Computed values

zincblende GaP, gallium-site silicon (SiGa), q = +1 by r2SCAN meta-GGA => Bader charge of P (mean over 4 atoms 2.3 Å from the defect's centre) -1.03 e, Bader charge of Ga (mean over 11 atoms 3.9 Å from the defect's centre) 0.80 e
isolated Au atom on suspended defect-free graphene, strained 6% biaxially in tension, where the adatom comes to rest by r2SCAN+rVV10 (remark: this method missed its lab check) => distance from the sheet's mid-plane 2.29 Å
gaseous SeH(SiH3)⁻, doublet, anion of: hydrido(silyl)selenium by ωB97X-D3(BJ) (remark: the ion is at best metastable) => zero-point energy 0.793 eV, lowest harmonic wavenumber 152 cm-1, highest harmonic wavenumber 2470 cm-1
the Li adatom on Li-terminated L12 Al3Li(100), top atoms shifted to the lowest form found in the cut's own cell by RPBE (remark: the same calculation in r2SCAN missed its lab check on pure metals' adatoms; this form of the face wouldn't be stable in equilibrium) => migration barrier 0.18 eV, activation energy of diffusion, formation plus migration (stoichiometric crystal at 300 °C) 0.43 eV